Calculated properties

[HISS] CaInAlGe2 [No. 156]: computed Eg = 0.00 eV